Computed values

| Formula | Symmetry | Case | observed | Theory | Result |
|---|---|---|---|---|---|
| rhombohedral BaCeO3 | R-3 | - | BaCeO3 (perovskite type, Pnma): density = 6.355 g/cm³ (X-ray cell volume) | r2SCAN meta-GGA | mass per unit volume 5.84 g/cc; formation energy with respect to competing phases 69 meV per atom; atomization energy per atom 6.27 eV per atom |
| monoclinic RbAlTe2O8 | C2/m | - | - | r2SCAN meta-GGA | total magnetic moment per atom 0.00 μB per atom |
| BaSr2Fe2N4 | Immm | - | - | r2SCAN meta-GGA | formation energy -0.66 eV per atom |
| cubic Na6PdI8 | Fm-3m | - | - | a learned potential, at 300 K with vibrations, on a structure that the potential relaxed and DFT didn't | V(300 K) from an ML potential including phonons 34.70 Å^3/atom |
| tetragonal BaCoO2 | I-42d | - | - | r2SCAN+U | formation energy -2.01 eV per atom |
| LiCu3S2 | P21 | - | - | r2SCAN meta-GGA | ε_∞ (r2SCAN) 7.61 |
| tetragonal RaPaUO6 | P4/nmm | - | - | r2SCAN+U | mass per unit volume 8.02 g/cc; formation energy with respect to competing phases 21 meV per atom |
| hexagonal ThB2 | P6/mmm | - | - | r2SCAN meta-GGA | formation energy -0.48 eV per atom |
| orthorhombic LiOsB | Fddd | - | - | r2SCAN meta-GGA | total magnetic moment per atom 0.00 μB per atom |
| monoclinic BeSO4·H2O | Cc | - | - | DFT (PBE) | calculated band gap 5.92 eV |
| orthorhombic Lu2AgNbO6 | Pnnm | - | - | HSE06 hybrid DFT | calculated minimum direct energy gap 3.97 eV |
| orthorhombic CaLuScO4 | Pmc21 | - | - | r2SCAN meta-GGA | formation energy -3.66 eV per atom |
| Rb2Cu2ZrS4 | P42/mcm | - | - | r2SCAN meta-GGA | cell volume per atom 24.4 Å^3/atom |
| tetragonal LaNiAcO4 | I4mm | - | - | r2SCAN+U | calculated minimum direct energy gap 2.45 eV |
| cubic WFeSn | F-43m | - | - | r2SCAN+rVV10 | mass per unit volume 12.03 g/cc; formation energy with respect to competing phases 307 meV per atom; atomization energy per atom 5.29 eV per atom |
| tetragonal Mn2Ni4AlSn | P4/mmm | - | - | r2SCAN meta-GGA | total magnetic moment per atom 1.20 μB per atom |
| galena (PbS) | Fm-3m | - | shear modulus = 31.9 GPa (galena, 298 K, Voigt-Reuss-Hill average), Young's modulus = 70.2 GPa (300 K, ultrasonic pulse-echo) | r2SCAN+rVV10 | shear modulus G 33 GPa; Young's modulus E 84 GPa |
| Cs2AgAlC6 | Imm2 | - | - | r2SCAN meta-GGA | formation energy 0.32 eV per atom |
| Ba2YOsO6 | Fm-3m | - | - | DFT (PBE) | total magnetic moment per atom 0.00 μB per atom |
| Ba2MgHgO4 | P4/mmm | - | - | HSE06 hybrid DFT | calculated minimum direct energy gap 2.62 eV |
| rhombohedral RbBrF6 | R-3m | - | - | r2SCAN meta-GGA | calculated minimum direct energy gap 4.22 eV |
| K4MgZnSi2 | C2/m | - | - | r2SCAN meta-GGA | cell volume per atom 32.3 Å^3/atom |
| tetragonal Pb2InBr5 | I4/mcm | - | - | HSE06 hybrid DFT | calculated minimum direct energy gap 3.32 eV |
| orthorhombic Be2(CO3)F2 | Pba2 | start: r²SCAN | - | GW (G0W0@r2SCAN) | calculated band gap 10.69 eV |